First-principles data

| Compound | Symmetry | Case | Method | Remark | Calculated smallest direct gap [eV] | experiment |
|---|---|---|---|---|---|---|
| HgPbSeTe | P3m1, #156 | fixed PbCdSeTe cell | HSE06@PBE | doubtful: the step to a band edge, which was taken from another method's bands, may not hold here | 0.498 | - |
| AlIn7N8 | Pm, #6 | +1% isotropic strain within the (001) plane | rSCAN | - | 0.371 | - |
| Mo2SeTe3 | P3m1, #156 | under uniaxial strain of +1% in the [0001] direction | GW (G0W0 from PBE) | - | 1.045 | - |
| lanthanum orthotantalate (LaTaO4) | C2/c, #15 | - | HSE06+D3(BJ) | - | 5.872 | - |
| Ge2Sc2Te5 | P-3m1, #164 | - | LDA | - | 0.820 | - |
| O6Pb2SnTi | Pmm2, #25 | - | PBE0 | - | 4.130 | - |
| BiO6Pb2Ta | Pmm2, #25 | - | HSE06@PBE | - | 2.602 | - |
| Ga4Se3Te | P3m1, #156 | at p = 1 GPa | PBEsol+D3(BJ) | - | 0.402 | - |
| cubic perovskite barium metastannate | - | - | PBE0@PBE | - | 3.729 | smallest direct gap = 3.5 eV (cubic perovskite, approximate) |
| zinc orthosilicate-II | - | -1.5% isotropic strain within the (001) plane | mBJ | - | 4.980 | unstrained Zn2SiO4 (willemite, R-3): band gap = 5.4 eV |
| InS3Sc | P3m1, #156 | - | PBE0 | - | 3.269 | - |
| As3Ga2In4P3 | Cm, #8 | under uniaxial strain of -0.75% in the [001] direction | LDA | doubtful: the gap is so narrow that the bands may be crossed or inverted | 0.079 | - |
| Zn2HfSnO6 | P21/c | +3% biaxial strain in the (010) plane | HSE06@PBE | - | 3.740 | - |
| BAlNP | R3m | - | HSE06@PBE | - | 2.517 | - |
| AlGaInN3 | P3m1, #156 | +1.5% isotropic strain within the (0001) plane | HSE06@PBE | - | 1.645 | - |
| HfO4Sn | P-3m1, #164 | -1% isotropic strain within the (0001) plane | GW (G0W0 from PBE) | - | 4.110 | - |